{"compound": "Ni5GaBi", "space_group": "P4/mmm", "system": "Sn substituting for Bi, 1 in 4", "method": "rVV10", "remark": "doubtful: it includes the strain energy of another functional's geometry", "ΔE_sub [eV]": -0.69}
{"compound": "2H-TaSe2", "space_group": "P63/mmc", "system": "Ru substituting for Ta, 1 in 8", "method": "LDA", "remark": "doubtful: it includes the strain energy of another functional's geometry", "ΔE_sub [eV]": 0.57}
{"compound": "beta-Sr2SiO4", "space_group": "P21/c", "system": "Ag substituting for Si, 1 in 4", "method": "r²SCAN+D3(BJ)", "remark": "doubtful: it includes the strain energy of another functional's geometry", "ΔE_sub [eV]": 12.87}
{"compound": "Au₃Ag₁₂Cu", "space_group": "P4/mmm, #123", "system": "Pd dopant on an Ag site (PdAg) (site 1 of 5), 1 of 24 replaced", "method": "r²SCAN+SOC", "remark": "doubtful: it includes the strain energy of another functional's geometry", "ΔE_sub [eV]": -0.32}
{"compound": "Sn₂S₃Te", "space_group": "P3m1, #156", "system": "Br dopant on a S site (BrS) (site 3 of 6), 1 of 18 replaced", "method": "r²SCAN+D3(BJ)+SOC", "remark": "doubtful: it includes the strain energy of another functional's geometry", "ΔE_sub [eV]": 0.07}
{"compound": "Ba₃InSe₄Br", "space_group": "Fmmm, #69", "system": "I dopant on a Br site (IBr), 1 of 4 replaced", "method": "optB88-vdW", "remark": "doubtful: it includes the strain energy of another functional's geometry", "ΔE_sub [eV]": 0.76}
{"compound": "SrLaAuIn", "space_group": "F-43m", "system": "Ca substituting for La, 1 in 8", "method": "HSE06", "ΔE_sub [eV]": 0.44}
{"compound": "TaW₃S₂Se₆", "space_group": "P3m1, #156", "system": "Bi dopant on a S site (BiS) (site 2 of 2), 1 of 6 replaced", "method": "MACE-MPA-0 (machine-learned potential)", "remark": "doubtful: it includes the strain energy of another functional's geometry", "ΔE_sub [eV]": 2.67}
{"compound": "Ti2V3C4", "space_group": "C2/m", "system": "Cr substituting for V (5-fold site), 1 in 9", "method": "MACE-MPA-0 (machine-learned potential)", "ΔE_sub [eV]": 0.71}
{"compound": "YZrN₂", "space_group": "R-3m, #166", "system": "Nb dopant on a Zr site (NbZr), 1 of 7 replaced", "method": "WC", "remark": "doubtful: it includes the strain energy of another functional's geometry", "ΔE_sub [eV]": 1.62}
{"compound": "chalcopyrite-type CuPN₂", "system": "Au dopant on a P site (AuP), 1 of 8 replaced", "method": "MACE-MPA-0 (machine-learned potential)", "remark": "doubtful", "ΔE_sub [eV]": 4.61}
{"compound": "ZrRhAl2", "space_group": "P4/mmm", "system": "Sn substituting for Al, 1 in 16", "method": "PET-OMAD-S (machine-learned potential)", "ΔE_sub [eV]": 0.72}
{"compound": "Y₂Au₃Ga₄Al", "space_group": "C222, #21", "system": "Zr dopant on an Y site (ZrY), 1 of 6 replaced", "method": "r²SCAN+SOC", "remark": "doubtful: it includes the strain energy of another functional's geometry", "ΔE_sub [eV]": 1.35}
{"compound": "C15 TaV2", "space_group": "Fd-3m", "system": "Au substituting for V, 1 in 16", "method": "r²SCAN", "ΔE_sub [eV]": -1.04}
{"compound": "La₄Ni₃Bi₈", "space_group": "P-4m2, #115", "system": "Pb dopant on a Bi site (PbBi) (site 2 of 4), 1 of 16 replaced", "method": "r²SCAN", "ΔE_sub [eV]": 0.39}
{"compound": "CdSiSb2", "space_group": "I-42d", "system": "Ga substituting for Si, 1 in 8", "method": "HSE06", "remark": "doubtful", "ΔE_sub [eV]": -0.14}